DFT-PBEsol run on GaAlInSc2N5 [Cm] finished: average electron effective mass = 0.54 m_0
DFT-PBEsol run on PdKRbBrCl3 [Pm] finished: average electron effective mass = 0.96 m_0
PBEsol+U run on Au2SiS3 [Cmc21] finished: average electron effective mass = 0.40 m_0
DFT-r2SCAN run on ScSbO4 [Cmmm] finished: average electron effective mass = 0.36 m_0
DFT-PBEsol run on CdMgRb2F6 [Fm-3m] finished: average electron effective mass = 0.51 m_0
r2SCAN+D3(BJ)-ATM run on ZrKSbO5 [C2/c] finished: average electron effective mass = 0.52 m_0
rev-vdW-DF2 run on Sn2CaN2 [R-3m] finished: average electron effective mass = 1.22 m_0
DFT-PBEsol run on HfSr6O8 [Fm-3m] finished: average electron effective mass = 0.46 m_0
PBEsol+D3(BJ) run on ordered MgSe0.4Te0.6 [I-4m2] finished: average electron effective mass = 0.18 m_0
r2SCAN+rVV10 run on CdMg2Zn2STe4 [Cm] finished: average electron effective mass = 0.17 m_0
mBEEF run on Sn2HfSSe5 [P3m1] finished: average electron effective mass = 0.45 m_0
DFT (LDA) run on Ga2CdSe2 [R-3m] finished: average electron effective mass = 0.12 m_0
DFT-r2SCAN run on RuInKH6 [P312] finished: average electron effective mass = 0.78 m_0
DFT-HSE06 run on Zn2Li2RbCsS4 [C2] finished: average electron effective mass = 0.29 m_0
DFT-r2SCAN run on CuYSSe [Cmm2] finished: average electron effective mass = 0.36 m_0
DFT-PBEsol run on ordered In0.8Al0.2P [R3m] finished: average electron effective mass = 0.08 m_0
r2SCAN+D3(BJ) run on TaAu3SeTe3 [R3m] finished: average electron effective mass = 0.54 m_0
DFT-r2SCAN run on Al5P2AsBi2 [I-4m2] finished: average electron effective mass = 0.25 m_0
r2SCAN+rVV10 run on TiSiC2 [P63mc] finished: average electron effective mass = 0.39 m_0
HSEsol run on YInO3 [R3c] finished: average electron effective mass = 0.37 m_0
DFT-HSE06 run on InNaGeO4 [I-4] finished: average electron effective mass = 0.42 m_0
DFT-r2SCAN run on MgZn3STeSe2 [Pmm2] finished: average electron effective mass = 0.16 m_0
TM run on CsKPdI4 [Pmmm] finished: average electron effective mass = 0.69 m_0
DFT-PBEsol run on Al4In2Ag3Li3Se12 [I-4] finished: average electron effective mass = 0.18 m_0